[DFT (r2SCAN)] orthorhombic La3Pd4 (Cmcm): formation enthalpy = -0.8 eV/atom
[DFT (r2SCAN)] monoclinic AgZrO(AsO4) (C2/c): minimum As–O interatomic distance = 1.69 Å, minimum Zr–O interatomic distance = 2.02 Å, minimum Ag–O interatomic distance = 2.26 Å
[DFT (r2SCAN)] Cr2MnPt9 (P4/mmm): formation enthalpy = -0.4 eV/atom
[hybrid DFT (HSE06)] tetragonal FrInH4 (I4_1/amd): calculated min. direct gap = 5.30 eV, bandgap calculated with spin–orbit coupling (SOC) = 5.05 eV, calculated direct band gap with SOC = 5.22 eV
[DFT (r2SCAN)] tetragonal Ca2Ir3AgGe4 (P-4m2): plasma frequency = 4.08 eV, rms band velocity at the Fermi level = 4.68 ×10⁵ m/s, ρ·λ = 14.5 ×10⁻¹⁶ Ω m², min. plasma freq. = 3.02 eV, plasma frequency along the direction where it is highest = 4.51 eV, best-axis ρλ = 12.0 ×10⁻¹⁶ Ω m²
[DFT (r2SCAN)] Sc4PdAg2Al (R-3m): plasma frequency = 4.05 eV, rms band velocity at the Fermi level = 4.06 ×10⁵ m/s, ρ·λ = 12.9 ×10⁻¹⁶ Ω m², min. plasma freq. = 3.50 eV, plasma frequency along the direction where it is highest = 4.30 eV, best-axis ρλ = 11.6 ×10⁻¹⁶ Ω m²
[DFT (r2SCAN)] NpAm(PO4)2 (P-1): minimum P–O interatomic distance = 1.53 Å, minimum Np–O interatomic distance = 2.42 Å, minimum Am–O interatomic distance = 2.43 Å
[DFT (r2SCAN)] hexagonal Co5Si3 (P6_3/mcm) (remark: metallic, and in good metals electrons carry most of the heat): K/G = 2.23, vl = 6.62 km/s, shear wave velocity = 3.50 km/s, average sound speed v_avg = 3.92 km/s, Debye temp. = 525 K, minimal lattice thermal conductivity (k_min) = 1.5 W/m·K